Simulation summary

Crystal	Space group	Theory	Remark	CBM effective mass [m0]
ordered Ga0.5Al0.5P0.5Sb0.5	R3m	DFT (LDA)	-	0.28
La2SeSCl2	Pmn2_1	r2SCAN+D4	-	0.74
In2GaScS6	Pm	DFT-r2SCAN	-	0.43
CdZn2S2Te	P3m1	TASK	-	0.22
MnVRb2F6	Fm-3m	DFT-r2SCAN	-	0.49
ordered Cd0.75Zn0.25Se0.5Te0.5	P3m1	DFT-PBEsol	doubtful: the gap is so narrow that the bands may be inverted	0.05
ordered SnSe1.75S0.25	R3m	PBEsol+D3(BJ)	-	0.33
Al3AgCu2O6	C2/m	MS-PBEl	-	0.64